- Ir(100) [Fm3̄m] on top of TiC(100) [Fm3̄m]: r2SCAN+rVV10 work of separation W_sep 4.03 J m⁻², shortest interatomic distance across the interface 2.10 Å, Φ(Ir) − Φ(TiC) 1.12 eV
- Bi(0001)/1L-MoSe₂ contact: r2SCAN+rVV10 unrelaxed W_sep 0.291 J m⁻², sheet-to-surface distance 3.33 Å, work function Φ of the contact 4.04 eV, ΔE_vac on adding the sheet 0.0576 eV
- P-3m1 Ta2C(01-11) on P-6m2 MoP(0001): r2SCAN+rVV10 work of separation W_sep 5.45 J m⁻², shortest interatomic distance across the interface 2.23 Å, Φ(Ta₂C) − Φ(MoP) 0.325 eV
- La(0001) [P6₃/mmc] on top of ZnO(0001)B [P6₃mc], fit 2: r2SCAN+rVV10 (remark: this method failed a lab check: work of separation) work of separation W_sep 3.48 J m⁻²
- MgO(100) [Fm3̄m] with a TiGe₂(111) [Fddd] overlayer: r2SCAN+rVV10 with HSE06 band edges (remark: this method failed a lab check: a barrier's change between two metals on one substrate) Ec − EF at the interface 4.36 eV, EF − Ev at the interface 2.33 eV
- ErReB₄(110) in Pbam: r2SCAN electron work function 4.0 eV
- P63/mmc Ti(10-11) on P-4m2 InGaP2(100) [zincblende (110)]: r2SCAN+rVV10 (remark: this method failed a lab check: work of separation) work of separation W_sep 2.96 J m⁻²
- Cc Cu2SiSe3(010) on P-4m2 HgCdTe2(100) [zincblende (110)]: r2SCAN+rVV10 work of separation W_sep 0.290 J m⁻², shortest interatomic distance across the interface 2.66 Å, interfacial dipole energy 0.764 eV
- BiGaGe10O24 in Cmm2: r2SCAN bulk modulus 233 GPa
- ScZrCo2 in Fm-3m, partner: MgO(001): r2SCAN+rVV10 work of adhesion Wad on MgO(001) (r2SCAN+rVV10) 1.38 J m⁻²
- Nb₃Al₂C(110) [P4₁32] on top of KTaO₃(110) [Pm3̄m]: r2SCAN+rVV10 shortest interatomic distance across the interface 1.81 Å, interfacial dipole energy -0.0188 eV
- Ti(0001) [P6₃/mmc] on top of BN(0001) [P6₃/mmc]: r2SCAN+rVV10 (remark: this method failed a lab check: work of separation) work of separation W_sep 1.01 J m⁻²
- graphite/1L-MoSe₂ contact: r2SCAN+rVV10 unrelaxed W_sep 0.327 J m⁻², sheet-to-surface distance 3.54 Å, work function Φ of the contact 4.30 eV, ΔE_vac on adding the sheet 0.218 eV
- Bi₂O₃(010) [P2₁/c] on top of GdTaO₄(001) [P2/c], fit 2: r2SCAN+rVV10 work of separation W_sep 0.730 J m⁻², shortest interatomic distance across the interface 2.08 Å, interfacial dipole energy -1.10 eV
- TiC on ZnS(001): r2SCAN with HSE06 band edges (remark: this method failed a lab check: a barrier's change between two contacts on one III–V crystal; this method failed a lab check: a barrier's change between two nitrides or other such compounds on Si or Ge) Ec − EF at the interface 0.597 eV, EF − Ev at the interface 2.76 eV
- BaO(100) [Fm3̄m] on top of Si(100) [Fd3̄m]: r2SCAN+rVV10 shortest interatomic distance across the interface 1.76 Å, interfacial dipole energy -4.10 eV